DFT results

Crystal, Symmetry, System, Theory, Result
tetragonal GaAl2N3, I4/mmm, "+1.6% equibiaxial strain in (001), other strain components zero", PET-OMAD-S (machine-learned potential), energy difference ΔE with respect to the unstrained lattice 7.432 meV per atom; average in-plane stress (tensile positive) 8.154 GPa
tetragonal CdZn2S3, I-4m2, "+3% equibiaxial strain in (001), other strain components zero", DFT-PBEsol, energy difference ΔE with respect to the unstrained lattice 15.74 meV per atom; average in-plane stress (tensile positive) 4.043 GPa
α′-gallium(III) sulfide, Cc, "under uniaxial strain of -1.5% in the [010] direction, other dimensions fixed", DFT-PBEsol, "energy difference ΔE with respect to the unstrained lattice 0.941 meV per atom; σ (uniaxial, tension positive) -0.965 GPa"
MnAu5, P-62m, +4.5% shear strain between [0001] and [1-100], PET-OMat-S (machine-learned potential), energy difference ΔE with respect to the unstrained lattice 2.572 meV per atom; shear stress τ 1.059 GPa